First-principles data

## Fe2Sb (iron antimonide) [P4/nmm, no. 129]
hybrid DFT (HSE06) results
computed electronic band gap: 0.00 eV

## Mg2Zn2SSe3 [P3m1]
r2SCAN+D3(BJ)-ATM results
computed min. direct gap: 2.205 eV

## Rh2Al3 [P-3m1]
DFT (r2SCAN) results
remark: without LO-TO splitting
highest-frequency Γ mode without LO–TO splitting: 347 cm^-1

## intermetallic Sr4CoAu [P4/mmm, no. 123]
r2SCAN+rVV10 results
N(E) within ~0.2 eV of E_F: 0.781 states/eV per atom
spin polarization ratio near the Fermi energy: -21.78 %
largest single-site spin moment (m_max): 1.805 μ_B

## Sc2MgSe4 (scandium magnesium selenide) [R3m, no. 160]
DFT (PBEsol) results
remark: without LO-TO splitting
highest-frequency Γ mode without LO–TO splitting: 318 cm^-1

## Ca4Mg2Sb3As [Cm, no. 8], same cell size and shape as Sr4Mg2Sb3As
HSE12s+SOC results
computed electronic band gap: 1.38 eV

## Cs2CaCd2Te4 (cesium calcium cadmium telluride) [C2/m, no. 12]
DFT (r2SCAN) results
static k value: 10.6

## Zn4SeTe3 [Pmm2]
LDA+U results
computed min. direct gap: 1.261 eV